Q: What does r²SCAN+rVV10 give for the reaction Hf(NEtMe)4 → C12H31HfN4* + H* (by C-H scission; Hf(NEtMe)4 = tetrakis(ethylmethylamido)hafnium) at a full inhibitor layer of bis(dimethylamino)dimethylsilane (bound by SiMe2(NMe2)2 → SiC4H12N* + C2H6N*; 1.3 per nm²) on clean (110) facet of W (1.48 nm² cell) (remark: an unconfirmed saddle)?
A: The Bader net atomic charge of the reacting W at the saddle point is 0.03 e, the Bader net atomic charge of the reacting C at the saddle point is 0.46 e and the Bader net atomic charge of the reacting H at the saddle point is -0.33 e.